Calculated properties

solution-phase oxidation by ClO⁻ of the Si–Ge linkage in SiH(OH)2–GeH3 (a cluster mimicking SiGe, with water as solvent), multistep oxidation in 1 M etchant with 3 extra explicit solvent waters | r2SCAN-D4/SMD//B3LYP-D4 (remark: this method missed its lab check) | Gibbs energy of the reactant complex relative to the separated reactants (25 °C) 4.3 kJ/mol | Gibbs energy of the first transition state relative to the separated reactants (Si-O forms, 25 °C) 29.7 kJ/mol | Gibbs energy of the intermediate relative to the separated reactants (adduct, 25 °C) 15.1 kJ/mol | Gibbs energy of the second transition state relative to the separated reactants (Ge-O forms, Si-Ge breaks and O-Cl breaks, 25 °C) 9.6 kJ/mol | Gibbs energy of the product complex relative to the separated reactants (25 °C) -439.4 kJ/mol